First-principles data

DD-PBE0 on HSE06 geometries gives an yttrium substitutional on lanthanum (YLa) in hexagonal La2O3 (charge -1, spin 1/2, about Cs symmetry, nucleus: La with 7 O at 2.35 to 2.83 Å, 3.83 Å from the atom with the most spin, mean of 2 alike) (remark: hardly checked against measurements for such a metal; the defect's images may have set the spin's place; the orbital term is left out, and may be large; the isotropic part lacks core polarization) an isotropic HFCC for lanthanum-139 of -9.55 MHz and an axial component T of the ¹³⁹La A-tensor (A∥ = a_iso + 2T) of 4.03 MHz.